DFT results

Calculations on Pd substituting for Ni (8-fold site) in Y2Ni3TiGe4 (P-4m2) (1 in 12) with r2SCAN yield a unit-cell parameter a of 4.030 Å, a c of 10.30 Å, a doped-site bond distance d_avg, averaged over the 8 nearest neighbours of 2.747 Å and a change in average atomic volume of 0.706 %.
With r2SCAN, we obtain for a (101)-oriented ordered Ta₀.₈Nb₀.₂W surface (P4/mmm) (9.4 Å thick film) an average distance from each atom to its closest neighbor of 2.693 Å, a film thickness (nucleus to nucleus) of 8.576 Å and a shortest interatomic distance d_min of 2.568 Å.
Calculations on an As_{Mn} center in L21 MnCo₂Ge (site fraction 1/8) with PBEsol yield a unit-cell parameter a of 5.674 Å, a doped-site bond distance d_avg, averaged over the 8 nearest neighbours of 2.400 Å and a change in average atomic volume of 1.132 %.
Calculations on the (11-20) surface of Ru2IrCo4 (R3m) (5.2 Å film) with vdW-DF-C09 (remark: doubtful: it includes the strain energy of another functional's geometry) yield a surface energy of 3.33 J m⁻².
Calculations on a Pb_{Ag} center (site 2 of 2) in MgAg₂SnTe₄ (magnesium silver tin telluride) (I4̄) (site fraction 1/8) with r2SCAN (remark: doubtful) yield a ΔE_sub of 0.37 eV.
With PET-OMAD-S+D3(BJ) (machine-learned potential), we obtain for W₂MoSe₃STe₂ (Cm) an E_form of -0.51 eV atom⁻¹.
Calculations on a (001)-oriented rocksalt scandium arsenide surface (13.5 Å thick film) with LDA yield a vacuum work function of 4.56 eV.
With PBEsol+DMFT, we obtain for a Hf_{Sn} center in NbV₂Sn₂S₁₀ (niobium vanadium tin sulfide) (P3̄m1) (site fraction 1/6) a maximum PM-phase persistent d-shell moment of 0.927 μ_B and a highest instantaneous on-site magnetic moment of the d electrons of 1.939 μ_B.
With HSE06, we obtain for intermetallic RuRh₃ (I4/mmm) (remark: doubtful: it includes the strain energy of another functional's geometry) an E_form of 0.04 eV atom⁻¹.
With r2SCAN, we obtain for a neutral Zn vacancy in LaPdCuZn (R3m) (32-atom cell) an electronic density of states near the Fermi level (within about 0.4 eV) of 0.549 states/eV per atom.
With r²SCAN+D3(BJ), we obtain for Hf₃V₂S₁₀ (hafnium vanadium sulfide) (C2/m) a unit-cell parameter a of 21.74 Å, a b-axis length of 3.497 Å, a c of 8.308 Å, a mass density of 5.168 g/cm^3, an average distance from each atom to its closest neighbor of 2.434 Å and an interaxial angle β in the conventional cell of 102.9 deg.
With PBEsol, we obtain for a Si_{Ga} center in Cr₆GaAs (chromium gallium arsenide) (Pm3̄) (site fraction 1/4) a ΔE_sub of -1.23 eV.
With r2SCAN, we obtain for an As_{Ru} center in B2 TiRu (Pm3̄m) (site fraction 1/16) a ΔE_sub of 1.55 eV.
Calculations on MnPdGa2 (P4/mmm) with PBEsol yield a V/N of 13.5 A^3/atom.
With PET-OMat-S (machine-learned potential), we obtain for intermetallic MgAu₂ZnAl (P3m1) a bulk modulus of 85 GPa.
Calculations on Ti₂Pt₃Se₁₀ (titanium platinum selenide) (C2/m) with HSE06+D3(BJ) yield a calculated lowest direct bandgap of 0.551 eV.